Calculated properties

hybrid DFT (HSE06) run on TiSnGe2Te2 in P4mm, tetragonal finished: volume = 22.2 Å³ per atom
evGW0@PBEsol run on Zn3CdSeTe3 in Amm2, orthorhombic finished: calculated band gap = 1.72 eV
PET-OMat-S+D3(BJ) (machine-learned potential) run on tungsten aluminum oxide (WAlO4) in C2/m, monoclinic, under biaxial strain of +1% in the (010) plane (remark: doubtful) finished: energy relative to the unstrained cell = 2.484 meV/atom, mean in-plane stress, positive in tension = 3.836 GPa
DFT-PBEsol run on CsAg2CeCl6 in R3 finished: energy of formation = -1.47 eV per atom
DFT (r2SCAN) run on Mn-Co-Pt-Ni compound MnCoPtNi in P-1, triclinic finished: density of states within about 0.4 eV of the Fermi level = 0.592 states/eV per atom, spin polarisation near the Fermi level = -37.60 %, largest spin moment on one atom = 3.841 μB
GAM run on ordered AlP0.5Sb0.5 in P3m1, trigonal finished: volume = 25.2 Å³ per atom
PBEsol+SOC run on potassium iron oxide (KFeO3) in R3, rhombohedral finished: largest spin moment on one atom = 2.100 μB, largest orbital moment on one atom, in size = 0.002 μB
r²SCAN+D3(BJ) run on CsH2P in Amm2, orthorhombic finished: static permittivity = 8.6
hybrid DFT (HSE06) run on Ga2Cu2STe3 in C2, monoclinic, +5.4% [100]/[010] shear strain finished: mean distance to the nearest neighbour = 2.429 Å, shortest distance from Cu to its first shell of neighbours = 2.317 Å, longest distance from Cu to its first shell of neighbours = 2.667 Å
PBEsol+DMFT run on Sr3Ca3Co2CuAl3 in Cm finished: calculated band gap = 0.00 eV
DFT (r2SCAN) run on Pd2AuCu in P4/mmm finished: resistivity at 300 K = 3.1 μΩ cm
hybrid DFT (HSE06) run on HfMo2TiN2 in Pm finished: calculated band gap = 0.00 eV
DD-RSH-CAM+SOC run on Cu2ZnTiS4 in I-42m finished: calculated smallest direct gap = 2.307 eV
HISS run on Co2Si in Fm-3m (remark: doubtful) finished: spin polarisation near the Fermi level = -65.69 %, largest spin moment on one atom = 0.748 μB
r²SCANh run on Ga5P2As2Sb in R3m, rhombohedral, under an applied pressure of 1.5 GPa finished: calculated smallest direct gap = 0.745 eV
DFT-PBEsol run on Sc2SbS in P-6m2 (remark: without LO-TO splitting) finished: top optical phonon = 279 cm⁻¹